Relaxed structures from a DFT study of these cases:
- a Si vacancy with added 4 H near the interface of Si2N2O on Si(001)
- a Si vacancy near the interface of Si2N2O on Si(001)

They can include metastable forms and reference structures, such as a clean host or a free molecule. Learned potentials proposed many of the starting structures, and made any amorphous part.

A periodic cell (H12N50O25Si160, charge +1, net moment 1 μB), relaxed in r2SCAN:
247
Lattice="11.5491 0 0 0 11.5491 0 -0.0578 0.2343 28.0609" pbc="T T T"
O 7.361 7.464 0.11
N 11.327 0.235 0.175
N 3.5 3.334 0.361
Si 9.492 3.913 0.712
Si 6.541 11.484 0.668
Si 1.383 0.335 0.889
Si 5.098 3.698 0.916
Si 5.897 7.625 0.863
Si 1.37 7.768 0.906
Si 9.703 0.1 0.983
Si 10.482 7.808 0.985
Si 2.075 4.026 1.135
Si 1.905 9.809 2.034
Si 5.815 1.809 2.106
Si 9.626 5.87 2.073
Si 5.963 9.643 2.092
Si 9.529 2.068 2.249
Si 5.59 5.705 2.184
Si 9.762 9.673 2.245
Si 1.679 2.09 2.412
Si 1.929 5.981 2.362
Si 7.648 5.81 3.432
Si 3.904 9.759 3.366
Si 3.813 1.913 3.481
Si 7.627 1.988 3.583
Si 11.479 5.774 3.584
Si 7.788 9.62 3.554
Si 0.101 9.75 3.602
Si 11.366 2.04 3.735
Si 3.833 5.925 3.684
Si 3.839 0.042 4.88
Si 3.839 3.88 4.866
Si 7.674 3.939 4.888
Si 7.684 7.701 4.889
Si -0.003 7.765 4.896
Si 3.874 7.897 4.902
Si 7.703 11.578 4.9
Si 11.521 0.073 5.004
Si 11.485 3.95 5.04
Si 5.766 0.059 6.247
Si 5.752 3.936 6.241
Si 1.935 0.068 6.285
Si 1.936 3.892 6.263
Si 9.547 3.935 6.318
Si 1.934 7.783 6.252
Si 5.777 7.803 6.28
Si 9.61 7.75 6.252
Si 9.584 11.593 6.317
Si 1.93 1.992 7.639
Si 5.772 2.007 7.598
Si 9.589 1.994 7.643
Si 1.95 5.832 7.597
Si 5.746 5.847 7.622
Si 9.6 5.857 7.648
Si 1.909 9.691 7.639
Si 5.773 9.718 7.649
Si 9.581 9.659 7.644
Si 0.01 5.811 8.947
Si -0.015 1.997 8.972
Si 3.859 2.02 8.977
Si 7.672 2.006 8.995
Si 3.836 5.82 8.998
Si 7.676 5.848 8.99
Si 3.841 9.708 9.003
Si 7.679 9.707 9.024
Si 11.524 9.669 8.977
Si 3.844 0.119 10.342
Si -0.008 3.914 10.348
Si 0.012 7.72 10.304
Si 3.837 7.754 10.324
Si 7.659 7.763 10.345
Si 11.513 11.614 10.304
Si 7.689 0.1 10.366
Si 3.833 3.903 10.392
Si 7.703 3.926 10.363
Si 1.882 0.13 11.645
Si 9.627 7.72 11.627
Si 5.763 0.099 11.718
Si 9.63 0.097 11.712
Si 5.785 3.916 11.724
Si 9.635 3.889 11.744
Si 5.735 7.719 11.703
Si 1.924 7.759 11.682
Si 1.882 3.922 11.752
Si 9.637 9.65 12.936
Si 1.91 9.747 12.936
Si 9.59 5.848 13.046
Si 5.718 9.675 12.979
Si 1.775 1.986 13.103
Si 5.938 2.017 13.094
Si 5.76 5.808 13.111
Si 1.921 5.867 13.097
Si 9.712 1.976 13.168
H 3.057 1.929 13.832
H 4.79 2.087 14.027
Si 7.688 9.524 14.209
Si 3.782 9.696 14.323
Si 0.012 9.828 14.276
Si 11.503 5.987 14.388
Si 7.811 1.924 14.519
Si 3.846 5.82 14.5
Si 7.696 5.755 14.46
Si 0.002 2.048 14.69
H 3.93 1.119 15.561
H 3.327 2.922 15.634
Si 7.666 11.352 15.592
Si 7.615 7.72 15.729
Si 3.775 7.814 15.716
Si -0.02 7.998 15.659
Si 7.83 3.873 15.902
Si 0.03 4.199 15.86
Si 11.455 11.499 15.932
Si 3.834 11.27 16.034
Si 3.783 4.202 16.234
Si 9.568 8.214 16.918
Si 5.902 10.619 16.952
Si 1.839 7.879 17.109
Si 5.671 8.137 17.063
Si 5.903 3.666 17.246
Si 9.377 11.114 17.172
Si 9.748 4.416 17.325
Si 1.818 11.083 17.291
Si 1.791 4.716 17.398
O 9.291 0.999 18.008
N 1.858 9.434 18.011
N 1.646 6.355 18.076
N 9.106 9.585 18.054
N 6.091 2.181 18.266
H 10.089 3.342 18.281
O 5.321 7.236 18.426
O 1.488 3.525 18.51
Si 9.771 6.581 18.486
N 1.925 0.666 18.61
N 6.329 4.683 18.64
Si 6.165 0.484 18.743
N 8.253 7.157 19.09
Si 1.726 2.215 19.427
Si 5.511 5.962 19.437
Si 8.861 1.449 19.497
Si 6.653 3.249 19.517
Si 8.292 8.848 19.488
N 4.854 11.212 19.613
Si 3.313 0.347 19.719
Si 1.093 6.581 19.733
N 10.996 7.048 19.689
Si 1.631 9.461 19.718
N 7.508 0.471 19.887
H 7.903 6.676 19.915
O 6.806 9.38 19.934
N 3.373 2.055 19.962
N 8.253 3.007 19.974
N 4.111 5.131 20.005
O 0.053 9.669 20.053
N 2.088 7.925 20.376
O 10.136 1.159 20.453
N 2.509 10.638 20.616
Si 4.121 3.408 20.672
Si 10.825 8.415 20.749
N 1.338 5.315 20.799
O 6.275 6.473 20.84
Si 5.508 10.007 20.758
N 0.812 2.487 20.947
O 5.714 3.11 20.85
N 9.205 8.789 20.96
Si 3.001 5.47 21.253
N 4.723 8.586 21.438
Si 7.496 0.335 21.605
Si 10.851 2.063 21.6
Si 8.439 3.265 21.691
O 10.051 3.493 21.793
Si 1.341 3.9 21.796
Si 3.074 8.131 21.83
N 3.059 3.875 21.884
N 6.027 11.133 21.995
H 7.696 4.44 22.125
Si 5.905 7.45 22.116
O -0.031 8.217 22.207
Si 2.42 10.783 22.291
N 8.715 10.978 22.353
N 8.04 1.772 22.498
N 3.051 6.579 22.529
Si 8.67 9.296 22.503
O 3.611 0.193 22.714
N 7.152 8.485 22.763
O 1.07 11.418 22.859
N 2.6 9.267 23.007
Si 5.13 0.325 23.221
N 10.753 1.423 23.226
Si 9.138 0.718 23.42
N 5.173 2.036 23.39
H 6.053 2.534 23.425
N 0.805 4.258 23.445
N 5.379 6.384 23.471
H 6.755 8.835 23.636
Si 11.094 8.083 23.766
Si 0.812 1.084 23.9
O 7.945 6.065 23.865
N 10.534 6.502 23.941
N 9.72 9.123 23.936
N 2.201 2.121 23.966
Si 3.774 5.971 24
Si 3.876 2.607 24.303
N 3.494 4.313 24.45
Si 11.316 5.104 24.427
Si 6.526 5.966 24.615
Si 1.889 3.674 24.673
Si 2.196 9.371 24.66
Si 9.208 5.946 24.823
N 5.396 11.351 24.818
N 0.877 8.229 24.862
N 8.515 11.568 24.915
N 9.869 4.354 25.016
H 1.793 10.71 24.97
H 5.212 10.404 25.123
O 6.549 4.464 25.224
Si 9.197 10.036 25.297
N 3.207 6.787 25.415
O 0.566 0.718 25.464
O 6.432 7.107 25.783
O 3.459 9.301 25.753
N 0.665 5.54 25.88
Si 1.51 6.988 25.88
N 4.126 2.076 25.973
Si 5.411 0.969 26.071
O 8.068 9.196 26.131
N 6.856 1.951 26.151
O 8.918 6.688 26.243
N 9.788 1.741 26.331
N 1.628 3.242 26.341
O 10.406 10.494 26.299
Si 8.252 0.983 26.371
Si 9.758 3.436 26.443
Si 10.972 0.481 26.547
Si 6.871 3.621 26.597
Si 7.699 7.702 26.608
Si 3.554 7.942 26.654
Si 2.939 2.434 27.142
Si 0.792 4.424 27.256
N 8.365 3.885 27.365
N 1.993 7.67 27.398
O 5.443 11.652 27.462
O 5.778 4.237 27.578
H 10.027 8.18 27.633
N 10.785 3.983 27.697
O 4.718 8.018 27.738
O 2.409 1.014 27.792
N 8.14 0.289 28.012

A periodic cell (H12N50O25Si160, charge +2), relaxed in r2SCAN:
247
Lattice="11.5491 0 0 0 11.5491 0 -0.0578 0.2343 28.0609" pbc="T T T"
O 7.369 7.458 0.117
N 11.329 0.238 0.179
N 3.503 3.333 0.368
Si 9.493 3.914 0.711
Si 6.544 11.481 0.671
Si 1.384 0.336 0.892
Si 5.104 3.7 0.915
Si 5.905 7.622 0.868
Si 1.373 7.768 0.912
Si 9.704 0.101 0.985
Si 10.488 7.807 0.981
Si 2.078 4.026 1.142
Si 1.907 9.809 2.033
Si 5.82 1.808 2.095
Si 9.631 5.87 2.064
Si 5.971 9.639 2.09
Si 9.531 2.066 2.243
Si 5.595 5.702 2.182
Si 9.767 9.671 2.238
Si 1.68 2.088 2.41
Si 1.931 5.983 2.365
Si 7.656 5.806 3.422
Si 3.909 9.755 3.36
Si 3.817 1.914 3.47
Si 7.798 9.616 3.548
Si 7.63 1.987 3.575
Si 11.478 5.769 3.58
Si 0.101 9.746 3.6
Si 11.364 2.038 3.729
Si 3.838 5.923 3.681
Si 3.843 0.041 4.864
Si 3.847 3.875 4.852
Si 7.684 3.934 4.873
Si 7.697 7.696 4.875
Si -0.003 7.759 4.893
Si 3.882 7.895 4.893
Si 7.711 11.576 4.886
Si 11.523 0.071 4.993
Si 11.489 3.945 5.031
Si 5.773 0.053 6.228
Si 1.941 3.892 6.246
Si 5.761 3.938 6.222
Si 1.938 7.779 6.239
Si 1.939 0.062 6.268
Si 9.551 3.934 6.31
Si 9.611 7.743 6.255
Si 5.795 7.798 6.259
Si 9.588 11.589 6.307
Si 1.935 1.99 7.615
Si 5.785 2.006 7.57
Si 9.596 1.991 7.631
Si 1.955 5.825 7.58
Si 5.764 5.845 7.599
Si 1.915 9.687 7.622
Si 5.795 9.71 7.623
Si 9.594 9.663 7.641
Si 9.603 5.841 7.651
Si 3.869 2.016 8.94
Si 0.019 5.817 8.937
Si -0.006 1.996 8.956
Si 7.672 2.004 8.983
Si 3.851 5.841 8.961
Si 7.673 5.848 8.994
Si -0.011 9.664 8.974
Si 3.861 9.672 8.961
Si 7.686 9.694 9.016
Si 3.89 0.093 10.267
Si -0.012 3.911 10.328
Si 3.858 3.916 10.331
Si 0.019 7.717 10.304
Si 3.844 7.746 10.322
Si 7.668 7.758 10.346
Si 11.527 11.62 10.293
Si 7.732 0.104 10.352
Si 7.72 3.904 10.367
Si 9.635 7.722 11.624
Si 1.941 11.599 11.575
Si 5.76 3.934 11.732
Si 1.907 4.015 11.683
Si 5.742 7.708 11.694
Si 1.93 7.764 11.68
Si 5.769 11.589 11.692
Si 9.653 11.628 11.722
Si 9.647 3.907 11.756
Si 2.209 2.005 12.805
Si 6.097 1.979 12.94
Si 5.732 9.642 12.994
Si 9.646 9.637 12.95
Si 1.929 9.736 12.965
Si 9.709 1.978 13.15
Si 5.769 5.817 13.132
Si 1.938 5.892 13.122
Si 9.593 5.863 13.059
H 3.553 1.999 13.484
H 1.265 1.92 14.132
Si 7.698 9.514 14.217
Si 3.803 9.686 14.338
Si 0.013 9.837 14.283
Si 11.505 6.005 14.393
Si 3.858 5.827 14.517
Si 7.703 5.763 14.473
Si 7.784 1.913 14.583
Si 11.338 2.063 14.928
H 3.987 1.109 15.469
H 3.303 2.928 15.61
Si 7.657 11.323 15.617
Si 3.785 7.814 15.739
Si -0.004 8.011 15.688
Si 7.621 7.722 15.753
Si 7.814 3.894 15.93
Si 0.016 4.263 15.924
Si 3.849 11.285 16.02
Si 11.433 11.448 16.004
Si 3.776 4.195 16.233
Si 9.57 8.211 16.941
Si 5.893 10.618 16.982
Si 1.856 7.89 17.129
Si 5.676 8.14 17.086
Si 9.349 11.101 17.213
Si 5.889 3.658 17.271
Si 1.84 11.098 17.316
Si 9.723 4.424 17.373
Si 1.807 4.731 17.438
O 9.281 1 18.018
N 1.889 9.449 18.024
N 1.659 6.368 18.097
N 9.094 9.577 18.076
N 6.089 2.181 18.28
H 10.097 3.325 18.286
O 5.322 7.236 18.439
O 1.5 3.527 18.522
Si 9.775 6.588 18.523
N 1.935 0.678 18.623
N 6.322 4.683 18.647
Si 6.164 0.485 18.769
N 8.251 7.155 19.107
Si 8.861 1.453 19.515
Si 1.734 2.221 19.453
Si 6.655 3.252 19.532
Si 5.51 5.965 19.456
Si 8.286 8.844 19.517
N 4.855 11.211 19.628
Si 3.318 0.352 19.747
N 10.999 7.051 19.709
Si 1.635 9.469 19.734
Si 1.098 6.59 19.759
N 7.509 0.475 19.901
H 7.896 6.67 19.928
O 6.802 9.384 19.941
N 3.383 2.06 19.979
N 8.258 3.014 19.98
N 4.112 5.132 20.017
O 0.051 9.669 20.042
N 2.089 7.934 20.391
O 10.145 1.164 20.454
N 2.504 10.647 20.631
Si 4.127 3.411 20.695
N 1.343 5.316 20.81
Si 10.827 8.426 20.767
Si 5.509 10.008 20.781
O 5.721 3.115 20.864
O 6.279 6.477 20.85
N 0.817 2.491 20.959
N 9.205 8.79 20.977
Si 3.005 5.473 21.27
N 4.724 8.585 21.449
Si 7.499 0.338 21.622
Si 10.854 2.066 21.612
Si 8.444 3.271 21.704
O 10.056 3.497 21.794
Si 1.344 3.902 21.816
N 3.062 3.879 21.899
Si 3.076 8.137 21.85
N 6.029 11.137 22.007
H 7.702 4.449 22.13
Si 5.906 7.451 22.134
O -0.022 8.239 22.219
Si 2.421 10.789 22.31
N 8.722 10.982 22.361
N 8.047 1.776 22.505
N 3.052 6.583 22.542
Si 8.671 9.3 22.523
O 3.614 0.208 22.705
N 7.15 8.494 22.773
O 1.07 11.421 22.872
N 2.61 9.275 23.024
Si 5.128 0.334 23.232
N 10.756 1.428 23.234
Si 9.143 0.721 23.433
N 5.174 2.045 23.395
H 6.056 2.535 23.46
N 0.807 4.26 23.454
N 5.381 6.383 23.478
H 6.747 8.849 23.642
Si 11.098 8.09 23.78
Si 0.816 1.09 23.913
O 7.947 6.07 23.865
N 10.539 6.507 23.941
N 9.722 9.125 23.949
N 2.203 2.127 23.973
Si 3.777 5.974 24.015
Si 3.878 2.612 24.316
Si 11.319 5.109 24.434
N 3.496 4.318 24.461
Si 6.531 5.965 24.621
Si 1.891 3.68 24.687
Si 2.2 9.378 24.679
Si 9.211 5.951 24.823
N 5.39 11.354 24.823
N 0.881 8.235 24.874
N 8.514 11.568 24.922
N 9.872 4.359 25.016
H 1.798 10.718 24.983
H 5.208 10.406 25.127
O 6.556 4.46 25.221
Si 9.196 10.038 25.311
N 3.212 6.794 25.423
O 0.569 0.722 25.474
O 6.436 7.104 25.79
O 3.462 9.307 25.769
N 0.673 5.54 25.883
Si 1.515 6.991 25.889
N 4.128 2.078 25.982
Si 5.41 0.968 26.081
O 8.067 9.198 26.14
N 6.855 1.951 26.157
O 8.924 6.691 26.242
N 9.788 1.744 26.332
O 10.408 10.497 26.305
Si 8.252 0.985 26.378
N 1.63 3.241 26.351
Si 9.759 3.439 26.443
Si 10.974 0.485 26.554
Si 6.871 3.621 26.599
Si 7.702 7.701 26.614
Si 3.559 7.945 26.666
Si 2.941 2.433 27.152
Si 0.794 4.426 27.263
N 8.366 3.887 27.366
N 1.998 7.669 27.407
O 5.444 11.645 27.466
O 5.777 4.244 27.574
H 10.037 8.178 27.628
N 10.785 3.986 27.697
O 4.725 8.018 27.746
O 2.414 1.011 27.797
N 8.143 0.288 28.014

A periodic cell (H12N50O25Si160, charge +2), relaxed in r2SCAN:
247
Lattice="11.5491 0 0 0 11.5491 0 -0.0578 0.2343 28.0609" pbc="T T T"
O 7.359 7.463 0.107
N 11.323 0.234 0.174
N 3.493 3.333 0.36
Si 9.488 3.912 0.704
Si 6.54 11.482 0.66
Si 1.379 0.334 0.883
Si 5.092 3.694 0.913
Si 5.894 7.623 0.856
Si 1.367 7.766 0.899
Si 9.701 0.099 0.977
Si 10.477 7.808 0.981
Si 2.069 4.027 1.128
Si 1.903 9.806 2.035
Si 5.809 1.806 2.111
Si 9.623 5.868 2.072
Si 5.959 9.641 2.092
Si 9.526 2.07 2.249
Si 5.591 5.703 2.184
Si 9.76 9.67 2.245
Si 1.679 2.091 2.413
Si 1.926 5.98 2.361
Si 7.647 5.806 3.429
Si 3.902 9.758 3.363
Si 3.81 1.907 3.481
Si 7.785 9.62 3.55
Si 7.625 1.983 3.581
Si 11.476 5.773 3.581
Si 0.1 9.749 3.601
Si 11.364 2.036 3.733
Si 3.832 5.921 3.679
Si 3.835 3.877 4.869
Si 7.671 3.938 4.889
Si 7.683 7.698 4.887
Si -0.005 7.763 4.896
Si 3.87 7.894 4.9
Si 3.838 11.587 4.884
Si 7.701 11.575 4.902
Si 11.521 0.071 5.007
Si 11.484 3.95 5.041
Si 5.766 0.057 6.248
Si 5.75 3.93 6.241
Si 9.608 7.748 6.248
Si 1.935 0.065 6.286
Si 1.934 3.887 6.265
Si 9.545 3.93 6.316
Si 1.932 7.78 6.25
Si 5.776 7.8 6.275
Si 9.583 11.59 6.316
Si 1.928 1.987 7.642
Si 5.769 2.003 7.601
Si 9.588 1.99 7.644
Si 1.946 5.831 7.598
Si 5.745 5.845 7.62
Si 9.599 5.855 7.645
Si 1.909 9.687 7.639
Si 5.772 9.714 7.647
Si 9.581 9.656 7.642
Si 0.007 5.806 8.945
Si -0.018 1.994 8.971
Si 3.858 2.016 8.978
Si 7.671 2.004 8.995
Si 3.836 5.815 8.996
Si 7.675 5.842 8.986
Si 3.841 9.705 9
Si 7.678 9.703 9.02
Si 11.522 9.665 8.973
Si 3.842 0.112 10.339
Si -0.01 3.91 10.345
Si 0.009 7.718 10.299
Si 3.835 7.752 10.32
Si 7.658 7.76 10.341
Si 11.511 11.609 10.299
Si 7.687 0.094 10.363
Si 3.83 3.9 10.39
Si 7.7 3.924 10.361
Si 1.879 0.128 11.639
Si 9.625 7.714 11.625
Si 1.88 3.918 11.748
Si 5.784 3.913 11.722
Si 9.634 3.884 11.74
Si 5.735 7.713 11.701
Si 1.921 7.753 11.677
Si 5.763 11.645 11.716
Si 9.629 11.642 11.709
Si 9.633 9.645 12.931
Si 1.907 9.743 12.925
Si 9.585 5.843 13.042
Si 5.716 9.672 12.975
Si 1.773 1.981 13.097
Si 5.934 2.012 13.091
Si 5.758 5.805 13.108
Si 1.918 5.863 13.091
Si 9.708 1.973 13.163
H 3.058 1.919 13.822
H 4.784 2.082 14.02
Si 7.689 9.517 14.212
Si 3.776 9.694 14.318
Si 0.013 9.826 14.273
Si 11.502 5.982 14.384
Si 7.809 1.921 14.517
Si 7.694 5.748 14.459
Si 3.841 5.818 14.498
Si 0 2.046 14.686
H 3.922 1.121 15.561
H 3.321 2.924 15.616
Si 7.657 11.351 15.587
Si 7.608 7.711 15.727
Si 3.769 7.812 15.707
Si -0.029 7.993 15.65
Si 7.825 3.868 15.9
Si 0.025 4.194 15.856
Si 11.448 11.499 15.923
Si 3.829 11.27 16.026
Si 3.779 4.198 16.228
Si 9.563 8.212 16.916
Si 5.894 10.616 16.95
Si 1.834 7.875 17.108
Si 5.662 8.134 17.062
Si 5.897 3.662 17.246
Si 9.373 11.112 17.173
Si 9.745 4.413 17.323
Si 1.812 11.081 17.29
Si 1.789 4.713 17.397
O 9.285 0.997 18.001
N 1.85 9.431 18.003
N 9.1 9.582 18.045
N 1.642 6.354 18.07
N 6.087 2.179 18.261
H 10.089 3.339 18.279
O 5.314 7.232 18.421
O 1.484 3.522 18.503
Si 9.767 6.577 18.487
N 1.921 0.664 18.603
N 6.324 4.681 18.635
Si 6.161 0.483 18.742
N 8.247 7.154 19.082
Si 1.721 2.213 19.424
Si 5.505 5.959 19.435
Si 8.857 1.447 19.494
Si 6.65 3.247 19.514
Si 8.286 8.845 19.488
N 4.85 11.208 19.605
Si 3.309 0.345 19.716
Si 1.09 6.579 19.733
N 10.992 7.046 19.682
Si 1.625 9.459 19.716
N 7.504 0.468 19.882
H 7.894 6.672 19.905
O 6.8 9.38 19.922
N 3.369 2.053 19.955
N 8.251 3.006 19.968
N 4.106 5.127 20
O 0.046 9.666 20.043
O 10.134 1.156 20.445
N 2.084 7.923 20.37
N 2.503 10.636 20.61
Si 4.117 3.404 20.668
Si 10.82 8.413 20.745
O 5.71 3.106 20.846
N 1.335 5.311 20.794
O 6.271 6.472 20.834
Si 5.504 10.004 20.754
N 0.808 2.484 20.942
N 9.199 8.785 20.956
Si 2.998 5.466 21.25
N 4.719 8.582 21.433
Si 7.492 0.333 21.601
Si 10.847 2.06 21.596
Si 8.437 3.265 21.687
O 10.049 3.491 21.787
Si 1.336 3.897 21.793
Si 3.071 8.129 21.827
N 3.054 3.871 21.88
N 6.023 11.131 21.988
H 7.693 4.44 22.119
Si 5.901 7.447 22.113
O -0.034 8.217 22.201
Si 2.416 10.781 22.287
N 8.711 10.975 22.349
N 8.038 1.77 22.492
N 3.047 6.577 22.525
Si 8.666 9.293 22.501
O 3.608 0.193 22.705
N 7.147 8.485 22.757
O 1.066 11.414 22.854
N 2.599 9.265 23.002
Si 5.126 0.323 23.216
N 10.75 1.421 23.221
Si 9.136 0.716 23.414
N 5.172 2.034 23.387
H 6.051 2.533 23.417
N 0.801 4.256 23.441
N 5.374 6.383 23.468
H 6.741 8.847 23.622
Si 11.091 8.082 23.761
Si 0.809 1.081 23.895
O 7.94 6.065 23.862
N 10.53 6.501 23.936
N 9.718 9.121 23.933
N 2.198 2.118 23.962
Si 3.77 5.969 23.996
Si 3.873 2.606 24.297
N 3.491 4.311 24.445
Si 11.312 5.103 24.422
Si 6.521 5.967 24.612
Si 1.887 3.671 24.666
Si 2.194 9.371 24.656
Si 9.204 5.947 24.818
N 5.392 11.348 24.813
N 0.874 8.23 24.857
N 8.514 11.566 24.912
N 9.865 4.354 25.012
H 1.794 10.71 24.966
H 5.2 10.402 25.118
O 6.544 4.464 25.224
Si 9.195 10.033 25.294
N 3.202 6.783 25.413
O 0.563 0.717 25.461
O 6.427 7.107 25.782
O 3.457 9.299 25.75
N 0.657 5.542 25.878
Si 1.505 6.988 25.874
N 4.123 2.075 25.97
Si 5.407 0.967 26.064
N 6.853 1.949 26.148
O 8.067 9.197 26.132
O 8.915 6.687 26.24
N 9.785 1.74 26.332
N 1.624 3.242 26.336
O 10.402 10.493 26.3
Si 8.25 0.982 26.362
Si 9.754 3.436 26.438
Si 10.969 0.48 26.541
Si 6.867 3.619 26.591
Si 7.695 7.702 26.603
Si 3.551 7.94 26.649
Si 2.935 2.434 27.135
Si 0.787 4.425 27.248
N 8.361 3.883 27.362
N 1.989 7.67 27.395
O 5.44 11.652 27.46
O 5.777 4.228 27.579
H 10.02 8.179 27.631
N 10.782 3.98 27.695
O 4.711 8.015 27.739
O 2.407 1.017 27.793
N 8.139 0.289 28.012
